HISS predicts that tetragonal Au$_4$La$_3$Sr (space group P4/mmm, tetragonal) has a DOS within ~0.4 eV of E$_F$ of 0.592 states/eV per atom.
PET-OMAD-S (machine-learned potential) gives Zr2Ti3C5 (space group Immm) a volume per atom of 11.1 Å³/atom.
HSE predicts that the neutral Ti vacancy (V$_\text{Ti}$) in tetragonal Ir$_2$TiCaGe (space group I-4m2, tetragonal) (relative to the pure elements, supercell of 25 atoms) (remark: doubtful: it includes the strain energy of another functional's geometry) has a formation energy of 2.91 eV.
WC predicts that a (10-10)-oriented film of AlGa$_2$Pd$_2$ (approximately 11 Å thick, indexed in the ordered unit cell, with Tl on the outermost Ga sites) has a WF of 4.12 eV.
OFR2 gives a neutral Si-on-Ta antisite (Si$_\text{Ta}$) (9-fold site) in orthorhombic Ta$_2$Si (space group Pnma, orthorhombic) (24-site supercell, μ_Si at the Si-rich limit) (remark: doubtful: it includes the strain energy of another functional's geometry) a formation energy of 1.67 eV.
LDA predicts that a two-dimensional structure of hexagonal In$_2$SeS (space group P6$_3$mc, hexagonal) (1-layer) (remark: doubtful: it includes the strain energy of another functional's geometry) has a formation energy of -0.52 eV/atom.
r²SCAN predicts that tetragonal Sc$_4$AsS$_3$ (space group I4/mmm, tetragonal) has a lattice parameter a of 5.284 Å, a lattice parameter c of 10.56 Å, a ρ$_{calc}$ of 3.953 g cm⁻³, an average nearest-neighbor distance of 2.637 Å and a shortest interatomic distance d$_{min}$ of 2.631 Å.
r²SCAN gives orthorhombic Ga$_2$AgAsSeS (space group C222$_1$, orthorhombic) a bulk modulus of 65 GPa.
PET-OMat-S (machine-learned potential) predicts that TiNb2Ru3 (space group P4/mmm) has a volume per atom of 15.6 Å³/atom.
HSE predicts that an Al atom occupying a Sn lattice site (Al$_\text{Sn}$) (site 2 of 3) in monoclinic Sn$_3$Ge$_4$Se$_2$Te$_5$ (space group Cm, monoclinic) (substitution level 1/9) has a theoretical largest spacing between adjacent energy levels near the Fermi level of 0.311 eV and a theoretical energy gap between occupied and unoccupied states of 0.000 eV.
r²SCAN gives triclinic GaIn$_3$S$_6$ (space group P1, triclinic) a ρ$_{calc}$ of 3.918 g cm⁻³, an average nearest-neighbor distance of 2.346 Å, a lattice parameter a of 6.800 Å, a b-axis length of 6.858 Å, a lattice parameter c of 7.423 Å and a mean nearest-neighbour (NN) distance of gallium for a coordination number of 4 of 2.298 Å.
r²SCAN predicts that monoclinic Cd$_2$Zn$_2$Y$_2$Mg (space group C2/m, monoclinic) has a transverse elastic wave velocity in the polycrystal of 2.163 km/s and an elastic-constant Debye temperature T$_D$ of 256.8 K.
GGA-PBEsol predicts that the neutral Mo vacancy (V$_\text{Mo}$) (site 3 of 7) in orthorhombic Mo$_{13}$W$_3$ (space group Amm2, orthorhombic) (32-site supercell, μ_Mo at the Mo-rich limit) (remark: doubtful) has a formation energy of 3.06 eV.
r²SCAN predicts that a Re atom occupying a Hf lattice site (Re$_\text{Hf}$) in tetragonal Hf$_2$Ge (space group I4/mcm, tetragonal) (substitution level 1/16) has a lattice parameter a of 6.520 Å, a lattice parameter c of 5.301 Å, an average bond length at the dopant site (15 nearest neighbors) of 3.154 Å and a volume change per atom of -2.145 %.
DD-r2SCANH gives Mo substituting for Si in SiS2 (space group P21/c) (1 in 12) a theoretical largest spacing between adjacent energy levels near the Fermi level of 2.801 eV, a theoretical energy gap between occupied and unoccupied states of 2.801 eV, a M$_{tot}$ per cell of 2 Bohr magnetons and a maximum spin magnetic moment on a single atom of 1.389 Bohr magnetons.
SevenNet-l3i5 (machine-learned potential) predicts that tetragonal ZnRh$_3$Hf$_4$ (space group I4/mmm, tetragonal) has a formation energy of -0.72 eV/atom.